DFT results

| Crystal | System | Method | Remark | Log10 of the reaction probability per collision from the gas (300 °C, if the layer doesn't block it) |
|---|---|---|---|---|
| adsorbed (CH3)2NNH2 → adsorbed CH3N(CH2)NH2 + adsorbed H on Ir(111) bearing 2.5 Me-amd ligands per nm² | 1.61 nm² cell, Me-amd: N,N'-dimethylacetamidinate | harmonic transition-state theory on RPBE//rev-vdW-DF2 | any barrier to entering the layer is left out; may be too fast, as any rise to the separated fragments isn't counted | -19.8 |
| dissociation of adsorbed CH3CH2I into adsorbed C2H5 and I on O-precovered Mo(110) (10.7 O atoms per nm²) | cell cross-section 1.12 nm^2 | harmonic transition-state theory on r2SCAN+rVV10//rev-vdW-DF2 | the same calculation in rev-vdW-DF2 missed its lab check on clean surfaces' barriers; the layer has a lower arrangement that the search missed; the barrier may be too high, as the path starts above the reactants' lowest state; the layer rearranges into a higher form than its reference, and a lower one may exist; any barrier to entering the layer is left out | 0.0 |
| elementary step Co(CO)3(NO)* → Co(CO)3* + NO* on CoSi(100) (Co/Si termination) precovered with 3.4 CO per nm² | cell cross-section 1.17 nm^2 | harmonic transition-state theory on r2SCAN+rVV10//rev-vdW-DF2 | the same calculation in rev-vdW-DF2 missed its lab check on clean surfaces' barriers; the barrier may be too high, as the path starts above the reactants' lowest state; the slab's lower magnetic state isn't used; may be too fast, as any rise to the separated fragments isn't counted | 0.0 |
| loss of one H atom from adsorbed HCOOH to the Ru(0001) surface, leaving HCOO* and H*, at a CH2CHCHCH2 precoverage of 2.0 per nm² | cell cross-section 1.02 nm^2 | harmonic transition-state theory on optB88-vdW//rev-vdW-DF2 | the same calculation in rev-vdW-DF2 missed its lab check on clean surfaces' barriers; any barrier to entering the layer is left out | 0.0 |